Calculated properties

Formula, Case, Theory, Remark, Result
gas-phase addition Nb((CH3)3CN)(N(CH3)2)3 + SiH4 → NbH(SiH3NC(CH3)3)(N(CH3)2)3, -, PBE0-D3(BJ)//ωB97X-D3(BJ), not checked against measurements, ΔrH(298 K) -7.8 kJ/mol
the gas-phase reaction BMe2(iPr) → BHMe2 + propene, -, CCSD(T)//PBE0-D3(BJ), not checked against measurements, ΔH_rxn at 298 K 118.5 kJ/mol
the gas-phase ligand exchange SiH(CH3)3 + SiH2Cl2 → SiHCl(CH3)2 + SiH2ClCH3, -, PBE0-D3(BJ)//ωB97X-D3(BJ), not checked against measurements, ΔrH(298 K) -20.8 kJ/mol
gas-phase addition of H2O to MoOCl4 to form Mo(OH)2Cl4, -, ωB97M-V//ωB97X-D3(BJ), not checked against measurements, ΔrH(298 K) 62.6 kJ/mol; reaction free energy ΔG at 100 °C and 1 bar 118.0 kJ/mol; reaction free energy ΔG at 200 °C and 1 bar 133.0 kJ/mol; reaction free energy ΔG at 300 °C and 1 bar 147.7 kJ/mol; reaction free energy ΔG at 400 °C and 1 bar 162.2 kJ/mol
"Zn(C2H5)2 + Si2H6 → Zn(C2H5)(SiH3) + SiH3CH2CH3 (silylation, gas phase)", -, CCSD(T)//ωB97X-D3(BJ), not checked against measurements, ΔrH(298 K) -35.2 kJ/mol
the gas-phase reaction ZnCl2 + NH3 → ZnCl(NH2) + HCl, -, r2SCAN-D4//PBE0-D3(BJ), not checked against measurements, ΔH_rxn at 298 K 101.6 kJ/mol
gas-phase reaction InMe3 + NH3 → InMe2(NH2) + CH4, -, CCSD(T)//PBE0-D3(BJ), not checked against measurements, ΔH_rxn at 298 K -47.0 kJ/mol
gas-phase reaction Al(CH3)2I → Al(CH3)2 + I, -, r2SCAN+rVV10//PBE0-D3(BJ), not checked against measurements, ΔrH(298 K) 354.0 kJ/mol
reaction of IrCl(CO)3 with CH3OH to form Ir(CH3O)(CO)3 and HCl in the gas phase, -, r2SCAN-D4//ωB97X-D3(BJ), the same calculation in ωB97M-V missed its lab check on transition metals' reaction enthalpies, ΔrH(298 K) 80.1 kJ/mol
gas-phase reaction Al(CH3CH(CH2)CH3)Br2 → Al(CH3CH(CH2)CH3)Br + Br, -, ωB97M-V//PBE0-D3(BJ) in PySCF, not checked against measurements, ΔrH(298 K) 426.6 kJ/mol
gas-phase reaction CH3CH(OH)CH2NCH2 → CH3CHOH + CH2NCH2, -, ωB97M-V//PBE0-D3(BJ), not checked against measurements, ΔrH(298 K) 313.7 kJ/mol
the gas-phase reaction Ti(N(CH3)2)2Cl2 → TiH(N(CH3)2)Cl2 + CH3NCH2, -, CCSD(T)//PBE0-D3(BJ), not checked against measurements, ΔrH(298 K) 225.3 kJ/mol
gas-phase reaction SiH3(NiPr2) → SiH(NiPr2) + H2, -, CCSD(T)//PBE0-D3(BJ), -, ΔH_rxn at 298 K 143.2 kJ/mol
gas-phase reaction AsH2(OMe) → AsH + MeOH, -, PBE0-D3(BJ), not checked against measurements, "ΔH_rxn at 298 K 133.0 kJ/mol; entropy of reaction, ΔS_rxn (T = 298 K, P = 1 bar) 150 J/(mol K)"
the gas-phase reaction SiH3(hmds) → SiH2 + SiMe3(NHSiMe3), hmds: bis(trimethylsilyl)amido, ωB97M-V//PBE0-D3(BJ), not checked against measurements, ΔH_rxn at 298 K 276.2 kJ/mol; reaction Gibbs free energy at 298 K and 1 bar 225 kJ/mol; reaction Gibbs free energy at 500 K and 1 bar 190 kJ/mol; reaction Gibbs free energy at 700 K and 1 bar 156 kJ/mol
gas-phase reaction Si(CH3)3(N(CH3)2) → SiH(CH3)3 + CH3NCH2, -, r2SCAN-D4//PBE0-D3(BJ), not checked against measurements, ΔrH(298 K) 149.1 kJ/mol